Eu2Pt2O7 pyrochlore | r2SCAN | bulk modulus K: 195 GPa
(11-20) WC-type zirconium monotelluride surface, slab: large | r2SCAN | adsorption energy E_ads of F at the r2SCAN level: -2.43 eV
(102) tetragonal Mn4Pd9In3 surface (space group I4/mmm, No. 139) | RPBE (remark: on (102), C next to Pd, O to Mn and Pd) | RPBE dissociative adsorption energy of CO2 (adjacent fragments): 0.43 eV
hexagonal Ti3Si2 (space group P6_322, No. 182) | r2SCAN | ΔH_f: -0.76 eV per atom
trigonal Ti27N28 (space group P-3m1, No. 164) | r2SCAN | shear modulus of elasticity: 198 GPa | E-modulus: 485 GPa
monoclinic ScNb5C6 (space group C2/m, No. 12) | r2SCAN | shear modulus of elasticity: 209 GPa | E-modulus: 506 GPa
InSbSe3 (space group Pnma) | HSE06+D3 | ΔH_f: -0.47 eV per atom
(001) orthorhombic La2ScTiGe2 surface (space group Immm, No. 71) | r2SCAN | work function Φ: 2.32 eV